Simulation summary

Formula & Space group & Case & Theory & Remark & Density of states within about 0.2 eV of the Fermi level [states/eV per atom] \\
\hline
IrGeSe & - & (001) film, ca. 14 Å thick, in the ordered crystal's own setting, outermost Se sites occupied by Te & N12 & doubtful: the average over energy may be far from the value at the Fermi level itself, and can even change the other way & 0.258 \\
La3Ti2N6 & I4/mmm & (101) surface, 7.7 Å film & HISS & - & 0.099 \\